Simulation summary

When Hf2Sb in Fmmm is calculated with r²SCAN, the density of states within about 0.4 eV of the Fermi energy is 0.589 states/eV per atom and the largest normal-mode wavenumber at the simulation cell's Brillouin-zone center is 209.0 cm^-1.